According to DFT-r2SCAN, YZn2Ge2 (Cmcm) has a reflectance (450 nm) of 55 %, a reflectance (550 nm) of 56 %, a reflectance (633 nm) of 55 % and a reflectance (650 nm) of 55 %.